[rev-vdW-DF2] CHCCH/HfN(100) with mixed Hf/N termination: minimum adsorbate–surface C–Hf distance = 2.25 Å, C-H bond length of the adsorbed species = 1.10 Å, internal C-C bond length of the adsorbate = 1.32 Å
[r2SCAN ΔSCF] 4H-SiC (P63mc), Si on C's site next to Ti on Si's site, 4H polytype, charge 0, on the C site with 4 Si at 1.89 Å and the Si site with 4 C at 1.88 to 1.89 Å, atom: C with 3 Si at 1.85 to 1.87 Å and 1 Ti at 2.00 Å, 2.0 Å from the defect (remark: such values missed their lab check): ΔEB(C 1s) relative to the same site in the perfect lattice = -0.63 eV, C 1s core-level binding energy shift relative to the average over C sites in the perfect crystal = -0.65 eV, C 1s initial-state CLS vs. the equivalent site in defect-free bulk = -0.41 eV, final-state contribution to the C 1s core-level shift relative to the same site in the perfect crystal = -0.22 eV
[r2SCAN+rVV10 with HSE06 band edges + a hydrogenic model with r2SCAN's band mass] ordered AlSb0.75As0.25 (P-43m), Na interstitial, ordered alloy (remark: a lower state may be missing; spin-orbit coupling matters here, and is left out): (+/0) donor level above the valence band = 1.40 eV, donor ionization energy (+/0) = 0.02 eV
[rev-vdW-DF2] the reaction Al(C2H5)(CH3O)* → Al(C2H5)* + CH3O* on Al-terminated D023-ZrAl3(110) (remark: this method puts whole depositions too far uphill): reaction energy with each species adsorbed separately = 0.12 eV